## Ta5Rh (P4/mmm)
vdW-DF2 results
V/N: 18.6 Å3/atom

## ordered LiAlS1.5Se0.5 (C2)
rVV10 results
electron band mass: 0.42 m0

## ScGaAlN3 (Imm2), at 2.5 GPa
WC results
theoretical lowest direct band-gap energy E_dir: 2.053 eV

## ScPt2Zn (I4/mmm)
r2SCAN meta-GGA results
ΔHf: -1.06 eV atom⁻¹

## Ba2Ir2RhAuB4 (C222)
HSE06 hybrid DFT results
theoretical band-gap energy: 0.00 eV

## stannite-type Cu2MnSnSe4, +1% biaxial strain in the (001) plane
N12 results
V/N: 23.1 Å3/atom

## ordered Cd0.2Zn0.8Se0.2Te0.8 (R3m)
r2SCAN meta-GGA results
electron band mass: 0.12 m0

## YZrAl6 (P-6m2)
MGGAC results
near-Fermi-level density of states (DOS, window half-width ≈ 0.2 eV): 0.187 states/eV per atom